1. WBr5 adsorbed on Si-terminated tetragonal WSi2(112) precovered with 14.5 Si per nm², 1.24 nm² cell: rev-vdW-DF2 (remark: it may split as it lands; the search may have missed a lower arrangement of the layer) d(W_ads–Si_surf), shortest 2.52 Å, d(Br_ads–Si_surf), shortest 2.40 Å, r_max(W–Br), adsorbate-internal bonds 2.75 Å